Simulation summary

According to r²SCAN + spin-orbit coupling, free holes in stannite Ag2CdSnS4 (remark: The undoped crystal's own electrons and holes change the coefficient by 10 μV/K or more up to 10¹⁸ per cm³ at 600 K and up to 10¹⁹ at 900 K, and the second set's often at heavier doping and lower temperature too. Those values, of which some even have their sign reversed, hang on the gap, and on giving electrons and holes the same relaxation time. r2SCAN usually makes a gap too narrow. HSE06 gives these bands a gap of 1.31 eV) has a maximum S²σ/τ at 300 K of 13 ×10¹⁰ W/(m K² s), a maximum S²σ/τ at 600 K of 39 ×10¹⁰ W/(m K² s) and a maximum S²σ/τ at 900 K of 59 ×10¹⁰ W/(m K² s).